DFT results

| formula | symmetry | system | method | remark | result |
|---|---|---|---|---|---|
| tetragonal Ga$_5$CoU | P4/mmm, No. 123 | neutral vacancy on the gallium sublattice (VGa) (12-fold site), 28-atom simulation cell | DFT (r2SCAN) | - | electronic density of states near the Fermi level (within about 0.4 eV) 0.548 states/eV per atom; spin polarization around the Fermi energy 25.35 %; total spin moment per cell 7.677 μ_B; largest on-site spin moment 2.078 μ_B |
| rhombohedral PtTe | R$\bar{3}$m, No. 166 | iridium incorporated on the platinum sublattice (IrPt), 1 of 14 replaced | hybrid DFT (HSE06) | doubtful: it includes the strain energy of another functional's geometry | energy of substitution 0.88 eV |
| orthorhombic CdPb$_3$SeTe$_3$ | Pmmm, No. 47 | aluminum incorporated on the cadmium sublattice (AlCd), 1 of 4 replaced | hybrid DFT (HSE06) | - | theoretical energy of the lowest unoccupied state relative to the highest occupied state 0.000 eV |
| α-tellurium dioxide | P4$_1$2$_1$2, No. 92 | scandium incorporated on the tellurium sublattice (ScTe), 1 of 16 replaced | r²SCAN+rVV10 | doubtful: it includes the strain energy of another functional's geometry | energy of substitution -4.99 eV |
| rhombohedral SnGa$_2$I$_6$ | R3, No. 146 | 2D form, 2 monolayers | rVV10 | doubtful | electron band mass 0.32 m0 |
| La2W2O9 | P-1 | Sr substituting for La (site 2 of 2), 1 in 4 | DFT (LDA) | - | total spin moment per cell 0.999 μ_B; largest on-site spin moment 0.427 μ_B |
| orthorhombic dicalcium cuprate (Ca$_2$CuO$_3$) | Immm, No. 71 | hydrogen incorporated on the oxygen sublattice (HO) (next to 1 Cu), 16.7% H-doped | DFT (LDA) | doubtful: the average over energy may be far from the value at the Fermi level itself, and can even change the other way | electronic density of states near the Fermi level (within about 0.4 eV) 0.242 states/eV per atom |
| tetragonal AlRu$_3$Ta$_2$ | P4/mmm, No. 123 | - | MACE-MPA-0 (machine-learned potential) | - | ΔH$_f$ -0.57 eV per atom |
| tetragonal PbCdP$_2$ | I$\bar{4}$2d, No. 122 | - | DFT (PBEsol) | - | ΔH$_f$ 0.10 eV per atom |
| monoclinic Nb$_2$PdTeSe$_5$ | Cm, No. 8 | - | DFT (r2SCAN) | doubtful: it includes the strain energy of another functional's geometry | ΔH$_{mix}$ relative to PdNb$_2$Se$_6$ (C2/m) and PdNb$_2$Te$_6$ (C2/m) -4.629 meV atom⁻¹ |
| trinickel phosphide (Ni$_3$P) | - | (001)-cut slab, t ≈ 10 Å, outermost Ni atoms replaced with Cu | hybrid DFT (HSE06) | - | electronic density of states near the Fermi level (within about 0.2 eV) 0.267 states/eV per atom |
| orthorhombic ordered Cd$_{0.75}$Hg$_{0.25}$Se | Pmn2$_1$, No. 31 | - | PET-MAD-S 1.6 (machine-learned potential) | - | atomic volume 29.1 Å³ per atom |
| tetragonal LaCaSe$_2$ | I4$_1$/amd, No. 141 | phosphorus incorporated on the selenium sublattice (PSe), 1 of 16 replaced | optB88-vdW | - | electronic density of states near the Fermi level (within about 0.4 eV) 0.337 states/eV per atom |
| monoclinic Zn$_4$Au$_2$Sc$_3$ | C2/m, No. 12 | - | DFT (r2SCAN) | - | a-axis lattice constant 9.895 Å; b lattice parameter 4.407 Å; length of lattice vector c 8.236 Å; mass density 8.300 g cm⁻³; ⟨d$_{NN}$⟩ 2.657 Å; conventional unit cell angle β 118.3 deg |
| rhombohedral AgNa$_4$Cl$_5$ | R$\bar{3}$m, No. 166 | (11$\bar{2}$0) face, 4.0 Å thick film | DFT (PBEsol) | - | VBM depth below vacuum 5.59 eV |
| MgC2 | P42/mnm | Pb substituting for Mg, 1 in 16 | DFT (LDA) | doubtful: it includes the strain energy of another functional's geometry | energy of substitution 4.14 eV |
| K3ReH6 | Fm-3m | (110) surface, 9.0 Å film | optB88-vdW | - | net magnetic moment μ 0.07 Bohr magnetons per atom |
| InGa2P2Sb | Cm | (010) surface, 4.1 Å film | vdW-DF | doubtful: it includes the strain energy of another functional's geometry | E$_{surf}$ 0.46 J/m2 |
| Mn5Fe | P-6m2 | - | PET-OMat-S (machine-learned potential) | - | G$_{VRH}$ 110.3 GPa; polycrystalline Young's modulus (Hill) 265.0 GPa; frequency of the highest optical mode at Γ in the computed cell 292.9 cm-1; ΔE$_{mix}$ vs. P6/mmm Fe and P6/mmm Mn -12.07 meV atom⁻¹; VRH Poisson's ratio 0.201; polycrystalline P-wave velocity 5.907 km s⁻¹ |
| beta-gallium oxide | C2/m, No. 12 | hafnium incorporated on the gallium sublattice (HfGa) (6-fold site), 1 of 12 replaced | r²SCAN+SOC | - | energy of substitution -2.49 eV |
| monoclinic CdFrI$_3$ | C2/m, No. 12 | (001) face, 12.2 Å thick film | HSE03 | - | theoretical E$_g$^dir 3.914 eV |
| hexagonal MnKCO$_3$F | P$\bar{6}$c2, No. 188 | neutral vacancy on the oxygen sublattice (VO), 42-atom simulation cell | DFT (r2SCAN) | not the ground state | average outward relaxation of the first-neighbor shell around the defect -0.360 Å; max. displacement of host atoms 0.761 Å |
| trigonal Rh$_9$TaNp$_2$ | P$\bar{3}$m1, No. 164 | - | DFT (PBEsol) | - | atomic volume 15.1 Å³ per atom |
| orthorhombic Sn$_2$NiMg | Cmmm, No. 65 | (100) face, 11.5 Å thick film | MACE-MPA-0 (machine-learned potential) | - | E$_{surf}$ 0.68 J/m2 |
| tetragonal Ag$_2$Pt$_3$ | I4/mmm, No. 139 | (110) face, 3.9 Å thick film | HISS | doubtful | electronic density of states near the Fermi level (within about 0.2 eV) 0.500 states/eV per atom |
| B2 RuAl | Pm-3m | - | OFR2 | - | electronic density of states near the Fermi level (within about 0.4 eV) 0.755 states/eV per atom |
| orthorhombic SnPb$_4$Se$_2$Te$_3$ | Imm2, No. 44 | (010) face, 6.3 Å thick film | DFT (LDA) | doubtful: it includes the strain energy of another functional's geometry | E$_{surf}$ 0.20 J/m2 |
| tetragonal Ni$_4$NbTi$_3$ | I4mm, No. 107 | - | hybrid DFT (HSE06) | - | theoretical E$_{gap}$ 0.00 eV |
| tetragonal Pb$_2$Al$_2$PdNi | P$\bar{4}$m2, No. 115 | - | DFT (LDA) | doubtful: it includes the strain energy of another functional's geometry | ΔH$_{mix}$ relative to NiAlPb (F$\bar{4}$3m) and PdAlPb (F$\bar{4}$3m) 2.650 meV atom⁻¹ |
| orthorhombic PtSnO$_4$ | Cmmm, No. 65 | (100) face, 9.8 Å thick film | HSEsol | - | theoretical E$_g$^dir 0.599 eV |
| cubic CuPdYLa | F$\bar{4}$3m, No. 216 | (110) face, 5.0 Å thick film | r²SCAN+SOC | - | electronic density of states near the Fermi level (within about 0.2 eV) 0.898 states/eV per atom |
| Ge2Bi2STe4 | R3m | neutral Bi-on-Ge antisite (next to 3 S), 36-atom cell | r²SCAN+rVV10 | - | theoretical widest gap in the density of states around E$_F$ 0.515 eV; theoretical energy of the lowest unoccupied state relative to the highest occupied state 0.000 eV |